GGA-PBEsol gives MoBiN₃ (Ama2, No. 40) (+2% uniaxial strain along [100], other dimensions held) a mh* (harmonic average over directions) of 0.466 m0, a strain energy of 4.815 meV/atom and a σ (uniaxial, tension positive) of 5.218 GPa.